[r2SCAN with HSE06 band edges] cubic BAs (space group F-43m), interstitial Fe (remark: a lower state may be missing; such peaks were too low in GaN): emission peak if radiative (electron capture at charge +1) = 1.31 eV
[r2SCAN with HSE06 band edges] 4H-SiC, Cl_i (remark: a lower state may be missing; a charge may not be stable; such peaks were too low in GaN): emission peak if radiative (hole capture at charge -1) = 2.56 eV
[r2SCAN with HSE06 band edges] YAG (Y3Al5O12), Cu_i (remark: a lower state may be missing; such peaks were too low in GaN): emission peak if radiative (electron capture at charge +2) = 2.62 eV
[r2SCAN with HSE06 band edges] HfZrO4 (space group Cmmm), Ti on Hf's site (remark: such peaks were too low in GaN; this method missed its lab check on levels): emission peak if radiative (hole capture at charge -1) = 2.87 eV